DFT results

monoclinic hafnium oxide, (Sn_Hf–N_O) defect complex, charge +2, spin 1/2, on the O site with 3 Hf at a mean 2.08 Å, about C1 symmetry, nucleus: Hf with 7 O at 2.03 to 2.25 Å, 3.08 Å from the atom with the most spin
functional: hybrid DFT (HSE06)
remark: the isotropic part lacks core polarization
isotropic ¹⁷⁷Hf hyperfine coupling a: 25.7 MHz
axial ¹⁷⁷Hf hyperfine coupling b (A∥ = a + 2b): 2.66 MHz